| Formula | Case | Theory | Remark | Result |
|---|---|---|---|---|
| bare TiN(100) surface | reaction MoO2Cl2 → MoO2Cl* + Cl* at a full inhibitor layer of 3-hexyne (bound by hexyne → C6H9* + ½ H2; 2.8 per nm²), less one molecule per cell,, 1.78 nm² cell, gas at 10 Pa | transition-state theory on rev-vdW-DF2//r²SCAN+rVV10 | not checked against measurements; its electronic state is in doubt; the product can fall back, so it assumes a further step that takes 1 s; with estimated vibrations | log10 of the net rate per site in s⁻¹ at 250 °C, ignoring competing reactions -6.4; log10 of the net rate per site in s⁻¹ at 400 °C, ignoring competing reactions -4.7; log10 of the net rate per site in s⁻¹ at 550 °C, ignoring competing reactions -3.7 |
| a-Si3N4 with 4.3 NH2/nm² and 4.3 NH/nm² | reaction N-H* + Ru(tmm)(CO)3 → N-Ru(CO)3(tmm·H)* (Ru(tmm)(CO)3 = tricarbonyl(trimethylenemethane)ruthenium) at a full inhibitor layer of trichloro(propyl)silane (bound by Si(nPr)Cl3 + H* → SiC3H7Cl2* + HCl; 2.6 per nm²), less one molecule per cell,, 1.16 nm² cell, gas at 10 Pa | transition-state theory on optB88-vdW//r²SCAN+rVV10 | not checked against measurements; from a constrained structure, not a true saddle; its edge-sharing tetrahedra may be unusually reactive; one patch of a glass that a learned potential made; the product can fall back, so it assumes a further step that takes 1 s; the slab has a lower form; the true top may be higher; with estimated vibrations | log10 of the net rate per site in s⁻¹ at 150 °C, ignoring competing reactions -20.8; log10 of the net rate per site in s⁻¹ at 250 °C, ignoring competing reactions -19.4; log10 of the net rate per site in s⁻¹ at 350 °C, ignoring competing reactions -18.5 |